When the removal of one surface atom as H2O(g) on (111)-oriented bixbyite Y<sub>2</sub>O<sub>3</sub> hydroxylated to 3.1 bridging OH per nm² and then covered with 3.1 adsorbed HCl per nm² (periodic surface cell, 1.94 nm² in area) is calculated with r2SCAN+rVV10 (remark: not checked against measurements; a rebuilt layer, which a real surface needn't reach; an upper bound), the energy required for removal at the least strongly held site found, any ligands being taken from the surface is 0.97 eV. We ran HSE06//r2SCAN+rVV10 on the removal of one surface atom as GeF2(g) on germanium (100)-(2×1) with a single hydrogen on each dimer atom, after adsorbing 2.3 HF per square nanometre (periodic surface cell, 1.28 nm² in area) (remark: not checked against measurements; a rebuilt layer, which a real surface needn't reach; an upper bound) and found that its energy required for removal at the least strongly held site found, any ligands being taken from the surface is 1.06 eV. When the removal of one surface atom as NbF3(g) on initially bare Nb(110), after adsorbing 13.0 F per nm² (0.92 nm² cell) is calculated with RPBE//r2SCAN+rVV10 (remark: not checked against measurements; an upper bound), the energy required for removal at the least strongly held site found, any ligands being taken from the surface is 5.65 eV. We ran RPBE//r2SCAN+rVV10 on the removal of one surface atom as Nb(g) on initially pristine NbN (100), with 7.7 N per nm² replaced by O (periodic surface cell, 0.78 nm² in area) (remark: not checked against measurements; a rebuilt layer, which a real surface needn't reach; an upper bound) and found that its energy required for removal at the least strongly held site found, any ligands being taken from the surface is 7.28 eV. When the removal of one surface atom as CO(g) on diamond(111), with one H on each top C atom, after adsorbing 2.3 O per nm² (periodic surface cell, 0.88 nm² in area) is calculated with rev-vdW-DF2//r2SCAN+rVV10 (remark: not checked against measurements; an upper bound), the energy required for removal at the least strongly held site found, any ligands being taken from the surface is 4.98 eV. We ran rev-vdW-DF2//r2SCAN+rVV10 on the removal of one surface atom as AlCl3(g) on AlN(0001) after 8.0 HCl per nm² adsorb on a surface having three Al–OH and one Al–H<sub>2</sub>O per four top-layer Al atoms (periodic surface cell, 1.00 nm² in area) (remark: not checked against measurements; a rebuilt layer, which a real surface needn't reach; an upper bound; the polar slab has an unscreened field; the starting surface has a lower form) and found that its energy required for removal at the least strongly held site found, any ligands being taken from the surface is 2.88 eV. We ran HSE06//r2SCAN+rVV10 on the removal of one surface atom as H2O(g) on initially clean Cu<sub>2</sub>O(111) with 2.4 adsorbed HBr molecules per nm² (periodic surface cell, 1.24 nm² in area) (remark: not checked against measurements; a rebuilt layer, which a real surface needn't reach; an upper bound) and found that its energy required for removal at the least strongly held site found, any ligands being taken from the surface is 1.07 eV. When the removal of one surface atom as SiF4(g) on initially bare Si<sub>0.5</sub>Ge<sub>0.5</sub>(100)-p(2×2) with buckled dimers after adsorption of 4.9 HF per nm² (periodic surface cell, 1.23 nm² in area) is calculated with HSE06//r2SCAN+rVV10 (remark: not checked against measurements; a rebuilt layer, which a real surface needn't reach; an upper bound; one random arrangement of the alloy), the energy required for removal at the least strongly held site found, any ligands being taken from the surface is 1.62 eV. When the removal of one surface atom as Si(g) on initially unpassivated 4H-SiC(11-20) with 14.9 nm⁻² adsorbed S (periodic surface cell, 1.07 nm² in area) is calculated with rev-vdW-DF2//r2SCAN+rVV10 (remark: not checked against measurements; a rebuilt layer, which a real surface needn't reach; an upper bound), the energy required for removal at the least strongly held site found, any ligands being taken from the surface is 5.41 eV. We ran r2SCAN+rVV10 on the removal of one surface atom as AuH(g) on initially bare Au(100), after adsorbing 8.9 H per nm² (1.34 nm² cell) (remark: not checked against measurements; an upper bound) and found that its energy required for removal at the least strongly held site found, any ligands being taken from the surface is 2.95 eV. When the removal of one surface atom as NO(g) on bare TaN(100) in the cubic structure following oxygen adsorption, 7.8 × 10¹⁴ cm⁻² O added (periodic surface cell, 0.77 nm² in area) is calculated with RPBE//r2SCAN+rVV10 (remark: not checked against measurements; a rebuilt layer, which a real surface needn't reach; an upper bound; r2SCAN+rVV10's magnetism here may be an artefact; the starting surface has a lower form), the energy required for removal at the least strongly held site found, any ligands being taken from the surface is 8.10 eV. When the removal of one surface atom as SiF4(g) on Si(111), with one F on each top Si atom, after adsorbing 3.5 F per nm² (1.15 nm² cell) is calculated with RPBE//r2SCAN+rVV10 (remark: not checked against measurements; a rebuilt layer, which a real surface needn't reach; an upper bound), the energy required for removal at the least strongly held site found, any ligands being taken from the surface is 1.16 eV. When the removal of one surface atom as AsH3(g) on GaAs (110) surface, bare before adsorption, with 8.9 × 10¹⁴ H atoms/cm² adsorbed (periodic surface cell, 1.35 nm² in area) is calculated with r2SCAN+rVV10 (remark: not checked against measurements; an upper bound), the energy required for removal at the least strongly held site found, any ligands being taken from the surface is 2.93 eV. We ran r2SCAN+rVV10 on the removal of one surface atom as Ir(g) on F-adsorbed Ir(100) (θ = 0.9 F/nm², initially adsorbate-free surface) (periodic surface cell, 1.18 nm² in area) (remark: not checked against measurements; an upper bound) and found that its energy required for removal at the least strongly held site found, any ligands being taken from the surface is 8.24 eV. We ran HSE06//r2SCAN+rVV10 on the removal of one surface atom as AlCl3(g) on initially bare (1-102) surface of α-Al<sub>2</sub>O<sub>3</sub> after O → 2 Cl exchange at 1.6 O sites per nm² (periodic surface cell, 1.22 nm² in area) (remark: not checked against measurements; a rebuilt layer, which a real surface needn't reach; an upper bound) and found that its energy required for removal at the least strongly held site found, any ligands being taken from the surface is 3.54 eV. We ran rev-vdW-DF2//r2SCAN+rVV10 on the removal of one surface atom as GaCl3(g) on GaN(10-10):OH,H (one OH per top Ga, one H per top N) with 6.1 OH nm⁻² → Cl (periodic surface cell, 0.99 nm² in area) (remark: not checked against measurements; an upper bound) and found that its energy required for removal at the least strongly held site found, any ligands being taken from the surface is 5.61 eV.